Computed values

DFT (PBEsol) run on In₆P₅Sb (P3m1, #156) finished: polycrystalline shear modulus in the Voigt-Reuss-Hill approximation = 27.45 GPa, aggregate Young's modulus Y (VRH) = 71.55 GPa, stiffness matrix element C11 = 99.16 GPa, stiffness matrix element C12 = 45.80 GPa, stiffness matrix element C13 = 34.24 GPa, stiffness matrix element C33 = 119.2 GPa
PET-OMat-S (machine-learned potential) run on lanthanum palladium antimonide (LaPdSb) (F4̄3m, #216) finished: polycrystalline shear modulus in the Voigt-Reuss-Hill approximation = 35.26 GPa, aggregate Young's modulus Y (VRH) = 91.46 GPa, stiffness matrix element C11 = 134.3 GPa, stiffness matrix element C12 = 45.47 GPa, stiffness matrix element C44 = 30.21 GPa, VRH Poisson's ratio = 0.297
DFT (r2SCAN) run on Ni4MgSb (C2/m) (remark: without LO-TO splitting) finished: highest optical phonon frequency at Γ = 363 cm⁻¹
MACE-MPA-0+D3(BJ) (machine-learned potential) run on SnSiO₄ (Pmmm, #47) finished: E_form = -2.19 eV atom⁻¹
DFT (r2SCAN) run on Zn₃SSe₂ (I4̄m2, #119) (remark: doubtful) finished: c-axis phonon thermal conductivity κph at T = 300 K = 14.01 W/mK
DFT (LDA) run on Ba₄SeTe₃ (Pmmm, #47), at 4.5 GPa finished: calculated bandgap = 1.06 eV
DFT (r2SCAN) run on scandium indium gallium nitride (Sc₂InGaN₄) (R3m, #160) finished: lowest zone-center optical phonon frequency (negative if imaginary) = 103.7 cm⁻¹, ε∞ (isotropic average) = 8.590, directionally averaged long-wavelength refractive index = 2.931
PBEsol+DMFT run on NbVRh₄Sn₂ intermetallic (Cmmm, #65) (remark: not the ground state) finished: maximum dynamically screened moment of a d shell in the paramagnetic state = 2.111 μ_B, highest instantaneous on-site magnetic moment of the d electrons = 2.586 μ_B
DFT (r2SCAN) run on Cu4TiTe4 (I-42m) finished: average volume per atom = 23.8 A^3/atom
DFT (r2SCAN) run on TiAuZn (P-3m1), on the lattice of TiRhZn finished: c-axis resistivity scaling figure of merit (ρ0λ) = 7.525 10⁻¹⁶ Ω m²
HISS run on strontium copper hydride (SrCuH₃) (Cmc2₁, #36) finished: calculated bandgap = 2.46 eV
HLE17 run on potassium gold cobalt oxide (K₂AuCoO₄) (Pm, #6) finished: largest local magnetic moment (spin contribution) = 1.705 μ_B
PET-OMAD-S (machine-learned potential) run on Pb2ZnSnS4 (Pmm2) (remark: without LO-TO splitting) finished: highest optical phonon frequency at Γ = 267 cm⁻¹
r2SCAN+rVV10 run on MoF2Cl2 (P2/c), at 4.5 GPa (remark: without LO-TO splitting) finished: highest optical phonon frequency at Γ = 569 cm⁻¹
r2SCAN+D3(BJ) run on Hf₃S₃Se₂Te (R3, #146) finished: average volume per atom = 24.9 A^3/atom
WC run on sodium lutetium telluride (NaLuTe₂) (R3̄m, #166) finished: me* = 0.43 m₀